DFT results

Task: estimate the PET-OMat-S (machine-learned potential) result for rhombohedral CdZn3S3Te (space group #160).
Answer: volume 23.8 Å³/atom

Task: estimate the r2SCAN result for hexagonal MnNi5 (space group #189) (-1.5% biaxial strain in the (0001) plane) (remark: doubtful).
Answer: volume 10.8 Å³/atom

Task: estimate the r2SCAN result for monoclinic Sr2AuZn (space group #11) (-1.5% biaxial strain in the (001) plane).
Answer: density of states within about 0.2 eV of the Fermi level 0.681 states/eV per atom, energy relative to the unstrained cell 1.935 meV/atom and mean in-plane stress, positive in tension -0.713 GPa

Q: What does LDA give for tetragonal AuAlS2 (space group #84) (remark: doubtful: it relaxed to a cell whose proportions differ from the given one's by over 8%)?
A: The energy of formation is -0.68 eV/atom.